Calculated properties

- monoclinic HfO2 (P21/c), interstitial N, net spin 1 μB at charge +2 and 0 μB at charge +1: r²SCAN (remark: other motions may carry the capture; from an extrapolated curve; such barriers missed their lab check, and real ones can be far lower) Marcus barrier height for electron trapping at the defect with charge +2 0.33 eV
- Si-I, interstitial Ca atom, μ_tot(q = +2) = 0 μB, μ_tot(q = +1) = 1 μB: DD-r²SCAN (remark: such barriers missed their lab check, and real ones can be far lower) Marcus barrier height for electron trapping at the defect with charge +2 0.83 eV